First-principles data

compound  symmetry  system  method  remark  result
(11-20)-oriented trigonal Bi2UO6 surface  P-3m1, trigonal  5.8 Å film  PBEsol+U  -  electron affinity 3.70 eV
orthorhombic Al4InP3As2  Imm2, orthorhombic  -  GFN1-xTB (tight binding)  -  volume 22.3 Å³ per atom
monoclinic GaIn5P3As3  Cm, monoclinic  V_In[0] defect (site 4 of 5), 36-atom cell, from the pure elements  WC  doubtful: it includes the strain energy of another functional's geometry  defect formation energy 3.92 eV
LiH2SeI  Pmma  neutral I vacancy, 40-atom cell, from the pure elements  LDA  doubtful: it includes the strain energy of another functional's geometry  defect formation energy 3.06 eV